HfScIr₂ (space group P4/mmm, No. 123); HSE06 (remark: doubtful: it includes the strain energy of another functional's geometry); energy relative to the Fm-3m order 5.520 meV/atom
K₂TaAlO₆ (space group P4/mmm, No. 123), P4/mmm-ordered, unlike-pair fraction 33%; MACE-MPA-0 (machine-learned potential); energy relative to the Fm-3m order 23.02 meV/atom
MnCo₂Al (space group Pm3̄m, No. 221); r2SCAN+rVV10 (remark: doubtful: it includes the strain energy of another functional's geometry); energy relative to the Fm-3m order 48.19 meV/atom
Pb₂AlTaO₆ (space group P4/mmm, No. 123), P4/mmm-ordered, unlike-pair fraction 67%; LDA; energy relative to the Fm-3m order 38.95 meV/atom
Ba₂MnTeO₆ (space group P4/mmm, No. 123), P4/mmm-ordered, unlike-pair fraction 33%; HSE06 (remark: doubtful: it includes the strain energy of another functional's geometry); energy relative to the Fm-3m order 148.7 meV/atom
ScAgIn₂ (space group P4/mmm, No. 123), P4/mmm-ordered, unlike-pair fraction 33%; MACE-MPA-0 (machine-learned potential) (remark: doubtful: the cells may differ in a second way, such as a distortion that only some of them made, so their differences needn't come from the stated change); energy relative to the Fm-3m order -27.18 meV/atom
Pb₂HfNbO₆ (space group P4/mmm, No. 123), P4/mmm-ordered, unlike-pair fraction 67%; r2SCAN+SOC (remark: doubtful: it includes the strain energy of another functional's geometry); energy relative to the Fm-3m order 3.236 meV/atom
YPd₂Bi (space group P4/mmm, No. 123), P4/mmm-ordered, unlike-pair fraction 33%; r2SCAN; energy relative to the Fm-3m order 107.5 meV/atom
HgSnBi₂ (space group P4/mmm, No. 123); PBEsol (remark: doubtful); energy relative to the Fm-3m order 0.047 meV/atom
Ba2RuNbO6 (space group P4/mmm), P4/mmm order with 33% unlike pairs; PET-OMat-S (machine-learned potential); energy relative to the Fm-3m order 38.40 meV/atom
Sr₂HgSn (space group P4/mmm, No. 123), P4/mmm-ordered, unlike-pair fraction 33%; GAM (remark: doubtful: it includes the strain energy of another functional's geometry); energy relative to the Fm-3m order 45.69 meV/atom
TiCu₂Al (space group P4/mmm, No. 123), P4/mmm-ordered, unlike-pair fraction 67%; EAM (force field); energy relative to the Fm-3m order -17.68 meV/atom
Nb₂MoAl (space group P4/mmm, No. 123); HSE06 (remark: doubtful: it includes the strain energy of another functional's geometry); energy relative to the Fm-3m order -74.62 meV/atom
CrPt₆Cu (space group P4/mmm, No. 123), P4/mmm-ordered, unlike-pair fraction 67%; BEEF-vdW (remark: doubtful: it includes the strain energy of another functional's geometry); energy relative to the Fm-3m order -11.29 meV/atom
MgSnF6 (space group P4/mmm), P4/mmm order with 67% unlike pairs; HSE06 (remark: doubtful: it includes the strain energy of another functional's geometry); energy relative to the Fm-3m order 82.73 meV/atom
Ir₂HgGa (space group P4₂/mmc, No. 131); LDA (remark: doubtful: it includes the strain energy of another functional's geometry); energy relative to the Fm-3m order -27.03 meV/atom
HfFe₂Al (space group P4/mmm, No. 123), P4/mmm-ordered, unlike-pair fraction 33%; PET-OMat-S (machine-learned potential); energy relative to the Fm-3m order 44.73 meV/atom
MgNi2Ga (space group P4/mmm); SOGGA (remark: doubtful); energy relative to the Fm-3m order 6.306 meV/atom
Sc₂RuAu (space group P4/mmm, No. 123); RPA@r2SCAN; energy relative to the Fm-3m order -75.56 meV/atom
HfCo₂Sn (space group P4/mmm, No. 123); r2SCAN (remark: doubtful: it includes the strain energy of another functional's geometry); energy relative to the Fm-3m order 209.9 meV/atom
Sr₂HgGe (space group Pm3̄m, No. 221); HSE06 (remark: doubtful: it includes the strain energy of another functional's geometry); energy relative to the Fm-3m order -26.54 meV/atom
ordered Ca₃Sn₀.₅Si₀.₅O (space group P4/mmm, No. 123), P4/mmm-ordered, unlike-pair fraction 67%; mBEEF; energy relative to the Fm-3m order -2.297 meV/atom
HfCo₂Ga (space group P4₂/mmc, No. 131); SCAN+rVV10 (remark: doubtful: it includes the strain energy of another functional's geometry); energy relative to the Fm-3m order 146.6 meV/atom
Ba₂YAuO₆ (space group P4/mmm, No. 123), P4/mmm-ordered, unlike-pair fraction 67%; PET-OMAD-S (machine-learned potential); energy relative to the Fm-3m order 71.46 meV/atom